RPBE//r2SCAN+rVV10 run on initially unpassivated platinum (110) surface with chlorine adsorbed to an areal density of 18.4 atoms/nm², surface unit cell of 0.87 nm² (remark: a rebuilt layer, which a real surface needn't reach; its electronic state is in doubt; r2SCAN+rVV10 missed its lab check on level shifts; r2SCAN+rVV10's magnetism here may be an artefact) finished: work function = 4.93 eV, change in work function from the unmodified surface = -0.18 eV
B2GP-PLYP-D3(BJ)//ωB97X-D3(BJ) run on gaseous V(NEtMe)2⁻, quintet, anion of: bis(ethylmethylamido)vanadium (remark: the triplet is spin-contaminated, so the true gap may differ much) finished: electronic energy of the triplet relative to the quintet = 0.40 eV
PBEsol run on perovskite LaLuO3, (001) film at +2% biaxial strain, space group P21/m, pseudocubic axes a ≤ b, single domain at 0 K and fixed strain (remark: not checked against measurements) finished: permittivity between fields of ±1 MV/cm (normal to the film) = 26.4, polarization induced by 1 MV/cm (normal to the film) = 2.25 μC/cm², energy density stored at 1 MV/cm (normal to the film) = 1.12 J/cm³
HSE06 run on B4 zinc oxide, N–H complex (N_O–H_i), charge +1, spin 1/2, about Cs symmetry, nucleus: O with 4 Zn at 1.96 to 1.98 Å, 3.22 Å from the atom with the most spin, mean of 2 alike finished: isotropic ¹⁷O hyperfine coupling a = -4.34 MHz, axial ¹⁷O hyperfine coupling b (A∥ = a + 2b) = -3.75 MHz, quadrupole coupling eQVzz/h of ¹⁷O = -0.43 MHz, field-gradient asymmetry η = 0.02, net spin on the atom (in its Voronoi cell) = 0.020 electrons, net s spin on the atom (in its PAW sphere) = 0.001 electrons
RPBE//r2SCAN+rVV10 run on Ru(0001) with 1.0 Br per nm² on its terrace, etch step *RuBr + *Br → RuBr2(g) (the Ru is an adatom, and takes Br from the terrace), 1.01 nm² cell (remark: not checked against measurements; a higher saddle may lie on the way; its electronic state is in doubt) finished: activation barrier = 0.15 eV
r2SCAN + Boltzmann transport (3- and 4-phonon and isotope scattering) run on zincblende zinc telluride, T = 300 K, BTE-RTA finished: phonon mean free path (below which 10% of the heat is carried) = 20 nm, phonon mean free path (below which 50% of the heat is carried) = 370 nm, phonon mean free path (below which 90% of the heat is carried) = 1700 nm
r2SCAN+rVV10 run on free-standing (011) slab of nonpolar orthorhombic (Pbcn) HfO2 with 12 cation layers, orientation given in the axes of a 4.9 × 5.7 × 5.2 Å cell, both faces clean (remark: not checked against measurements) finished: spacing between cation layers 1 and 2 (counted from the surface, mean of both faces) = 1.551 Å, spacing between cation layers 2 and 3 (counted from the surface, mean of both faces) = 1.952 Å, spacing between cation layers 3 and 4 (counted from the surface, mean of both faces) = 1.998 Å, spacing between cation layers 4 and 5 (counted from the surface, mean of both faces) = 1.882 Å, spacing between cation layers 5 and 6 (counted from the surface, mean of both faces) = 1.908 Å, spacing between cation layers 6 and 7 (counted from the surface, mean of both faces) = 1.949 Å
LDA run on 3-layer stack of BN in Ab Bc Cb stacking, stacking sequence read from the bottom up, capital letters denote anions (remark: not checked against measurements) finished: calculated band gap = 4.06 eV